formula & symmetry & case & method & remark & result \\
\hline
BP (F-43m) with Te on 1.56% of the P sites (6.7×10²⁰ cm⁻³) & - & periodic array of neutral dopants, at the undoped r2SCAN lattice, no spin-orbit coupling & TASK on r2SCAN geometries & not checked against measurements & ΔE$_{VBM}$ (doped minus undoped, host cores aligned) -0.025 eV; unfolded spectral weight of the valence band maximum 99 %; Te-projected weight of the valence-band edge 1.1 %; doping-induced conduction band edge shift (aligned at the host cores) -0.061 eV; Bloch character retained by the conduction band edge 99 %; Te share of the CB edge 2.9 % \\
zirconium disilicide & Cmcm, no. 63 & substitutional Re on the Si site, lowest-energy inequivalent site, rich limits bounded by the elemental phases or spontaneous vacancy formation, competing compounds not considered & r2SCAN & not checked against measurements & solution energy of Re under Zr-rich conditions, relative to bulk Re 1.36 eV; solution energy of Re under Si-rich conditions, relative to bulk Re 2.15 eV \\
monoclinic zirconium dioxide & - & pair made of substitutional N on the O site and substitutional Nb on the Zr site, charge -1, spin 1/2, on the O site with 4 Zr at a mean 2.21 Å, about C1 symmetry, nucleus: Nb with 6 O at 2.03 to 2.28 Å and 1 N at 2.04 Å, part of the defect and with the most spin & r2SCAN on HSE06 geometries & - & spin density integrated over the atom's Voronoi cell 0.726 electrons \\
C diffusion along the coincidence interface of Cu(111) with N-terminated wurtzite AlN(000-1) & - & 13:9 supercell match, relative rotation 13.9°, with the strain (-2.2% and -2.2%) applied to AlN & r2SCAN & this method missed its lab check; an idealized interface; the cell's two interfaces act on each other across the thin layer & ΔE$_{sub}$ of C relative to the most stable C state there 0.29 eV; energy of interstitial C above the most favourable C configuration there 0.00 eV \\
intragranular diffusion of Nb in bulk Mo & - & - & PBEsol & the same calculation in r2SCAN missed its lab check & activation energy for migration of the Nb–vacancy pair on Mo sites 1.29 eV \\
near-interface oxygen interstitial in SiO$_2$/4H-SiC(11-20) & - & amorphous SiO$_2$ layer, 0.6 Å away from interface 1, bonded to 2 silicon atom(s) when the charge is +2 and 2 when it is -2 & HSE06 & one site in one model; a metastable level; the defect moves or rebonds away from this site; this method missed its lab check & defect level (+1/0) above E$_V$ of a-SiO$_2$ 3.22 eV; energy from the +1/0 transition level up to the amorphous SiO$_2$ CBM 4.25 eV \\
amorphous In-Ga-Zn oxide (In:Ga:Zn = 2:1:3) & - & O atom (bonded to 1 In and 3 Zn; 3.86 Å from the defect) at interstitial H (charge -1; as a hydroxyl; nearest metals Zn at 2.6 Å, Zn at 2.6 Å, In at 2.6 Å, In at 2.8 Å and In at 2.8 Å) & r2SCAN & such values missed their lab check; a learned potential made the glass; it may ionize in a larger cell; metals trap two of the electrons, and in HSE06 such forms are almost never as stable as charge +1; includes a lasting rearrangement of the glass & ¹⁷O quadrupole coupling constant (C_Q) 2.59 MHz; EFG asymmetry parameter η 0.81 \\
tetragonal STO & I4/mcm, no. 140 & substitutional vanadium on the Ti site, spin magnetic moments of 0 and 1 μB in charge states +1 and 0, respectively & DD-r2SCAN & depends on the cell's size; may include a distortion of the host itself & ΔQ (+1/0) 2.45 amu^½ Å; max. atomic displacement, +1/0 0.17 Å \\
Mo$_{60}$N$_{15}$O$_{25}$ in amorphous form & - & quenched from the melt & LDA on PBEsol geometries & a learned potential made the glass & density of states at the Fermi energy N(E$_F$) 0.50 states/(eV atom) \\
the reaction SiH3CH3* → CH3* + SiH3* on Co/Si-terminated CoSi(100) precovered with 3.4 CH2CHCH2 per nm² & - & 1.17 nm² cell & rev-vdW-DF2 & the layer rearranges into a higher form than its reference, and a lower one may exist & stretched C-Si bond length in the TS geometry (bond breaking) 2.98 Å; magnitude of the TS imaginary frequency with the slab atoms held fixed 290 cm⁻¹; net QTAIM charge on the adsorbate in the transition state -0.30 e; ZPE(TS) − ZPE(reactant state) -0.05 eV \\
amorphous phase of In-Ga-Zn-O with 4:1:1 cation stoichiometry & - & O atom (neighbours In at 2.07 Å (which has 6 O), In at 2.16 Å (6 O), In at 2.23 Å (6 O), In at 2.41 Å (6 O)), quenched structure 7, no defects, broadening of 1 eV, energy axis shifted so the ZnO peak matches experiment & LAK with a full core hole on r2SCAN geometries & such values missed their lab check; a learned potential made the glass & onset energy of the oxygen K-edge NEXAFS spectrum at the 0.25 Mb level 531.34 eV; spectral centroid E$_c$ of the oxygen K-edge absorption in the range 528 to 548 eV 538.35 eV; O K-edge XANES peak energy (peak 1 of 2) 533.0 eV; position of the 2nd of 2 oxygen K-edge absorption peaks 539.5 eV \\
H-covered Ge(110) & - & reaction GaCl3(g) + H* → GaCl2* + HCl(g) (exchange with a surface group; the two bonds swap partners) at a surface Ge atom, surface supercell of 1.36 nm² & HSE06-D3(BJ)//r2SCAN+rVV10 & not checked against measurements & E$_{ads}$ before reaction (negative = bound) -0.82 eV; net reaction energy including product desorption, from separated reactants to separated products -0.13 eV; E(adsorbed products) − E(separated reactants), before desorption -0.39 eV; desorption energy of the gaseous product 0.26 eV \\
reaction 5 TiI4(g) + 29/3 SiH3CH3(g) → Ti5Si3(s) + 20/3 SiI3CH3(g) + 13 H2(g) + 3 CH4(g) & - & - & CCSD(T) with measured sublimation enthalpies and rev-vdW-DF2's formation energy of the solid & - & reaction enthalpy at 298 K -1.87 eV \\
O$_2$* → 2 O* on O-precovered Rh(211) (7.5 O/nm²) & - & A = 1.07 nm² & RPBE//rev-vdW-DF2 & an adsorbed state may be short-lived; the layer rearranges into a higher form than its reference, and a lower one may exist; no saddle, as the path falls straight to the products & E$_{max}$(proposed path) − E(adsorbed reactant) 0.36 eV \\
an extra Sc atom in hydrogenated amorphous silicon carbide (SiC:H) with 42% H & - & charge 0, mean over cells' lowest sites & DD-PBE0 on r2SCAN geometries & not checked against measurements; the glass is a bond-switching model; charge or spin leaves the guest in some cells & solution energy relative to an isolated Sc atom -3.15 eV \\
amorphous phase of In-Ga-Zn-O with 1:4:1 cation stoichiometry & - & Ga atom (bonded to 5 O at 1.89 to 2.06 Å), pristine, quenched model 3 & r2SCAN & such values missed their lab check; a learned potential made the glass; the sign means little, as η is near 1 & ⁷¹Ga quadrupolar coupling constant C_Q -12.5 MHz; EFG asymmetry parameter η 0.98 \\